crystal; system; theory; remark; result
amorphous SiO2 surface at a coverage of 4.1 OH per nm²; "surface Si atom (bonded to 3 O, and to O of the adsorbate; 3.5 Å below the adsorbate-free surface's top heavy atom) beside reacted HCHO (inserted into a surface Si-O bond), coverage 0.69 × 10¹⁴ cm⁻²"; r²SCAN ΔSCF on r²SCAN+rVV10 geometries; "its lab check passed, but had no case like this; one small patch, and a learned potential made the glass; the surface is metastable, as it has a lower form; other products may be lower"; "Si 2p3/2 BE (vs. E_vac of the adsorbate-free surface, one-point calibration to experiment) 108.82 eV; binding energy offset of the silicon 2p3/2 photoemission peak from the substrate's own peak -0.04 eV; Si 2p3/2 CLS in the initial-state approximation, relative to the substrate peak -0.11 eV; ΔBE_final(Si 2p3/2) vs. substrate peak 0.07 eV"
Si(100)-(2×1) with one OH and one H coadsorbed on each dimer in a non-alternating arrangement along the row; "surface Si atom (bonded to O and 2 Si, and to F of the adsorbate; 1.3 Å below the adsorbate-free surface's top heavy atom) beside reacted NF3 (split into N (on Si) and 3 × F (on Si)), coverage 0.85 × 10¹⁴ cm⁻²"; HSE06 ΔSCF on r²SCAN+rVV10 geometries; other products may be lower; "Si 2p3/2 BE (vs. E_vac of the adsorbate-free surface, one-point calibration to experiment) 106.25 eV; binding energy offset of the silicon 2p3/2 photoemission peak from the substrate's own peak 2.56 eV"